{"compound": "SnTe2", "space_group": "P-3m1", "method": "WC", "DOS near EF (about ±0.2 eV) [states/eV per atom]": 0.533, "average Fermi velocity [10⁵ m/s]": 9.613}
{"compound": "Ba2GaFe3O8", "space_group": "P3", "method": "HISS", "remark": "not the ground state", "calculated energy band gap [eV]": 4.04}
{"compound": "AgCd2GaTe4", "space_group": "Pm", "method": "PBEsol", "bulk modulus K [GPa]": 43}
{"compound": "RaCrS2", "space_group": "P4/nmm", "method": "LDA", "ΔHf [eV/atom]": -1.27}
{"compound": "TaPt3", "space_group": "Pm-3m", "system": "(110) biaxial strain, ε∥ = +2%, ε⊥ = 0", "method": "EAM (force field)", "E_strain [meV atom⁻¹]": 14.21, "average in-plane stress (tensile positive) [GPa]": 6.668}
{"compound": "Ca3Ga2O6", "space_group": "R-3c", "method": "SevenNet-0+D3(BJ) (machine-learned potential)", "bulk modulus K [GPa]": 68}
{"compound": "C14H9I", "space_group": "Pnma", "system": "at 1.5 GPa", "method": "LDA", "calculated energy band gap [eV]": 2.38}
{"compound": "Sr3Sc2O6", "space_group": "I4/mmm", "method": "RS-DDH", "calculated energy band gap [eV]": 4.75}
{"compound": "CoNi7", "space_group": "Fm-3m", "method": "r²SCAN+rVV10", "DOS near EF (about ±0.2 eV) [states/eV per atom]": 1.020, "spin polarization around the Fermi energy [%]": -76.38, "largest local spin magnetic moment μ_spin [Bohr magnetons]": 1.956}
{"compound": "TaIr7", "space_group": "Fm-3m", "method": "OFR2", "ΔHf [eV/atom]": -0.30}
{"compound": "ZnHf4In5", "space_group": "P4/mmm", "method": "vdW-DF3-opt2", "DOS near EF (about ±0.2 eV) [states/eV per atom]": 0.553}
{"compound": "Li6UO6", "space_group": "R-3m", "method": "r²SCAN+D4", "remark": "without LO-TO splitting", "top zone-centre optical mode [cm⁻¹]": 723}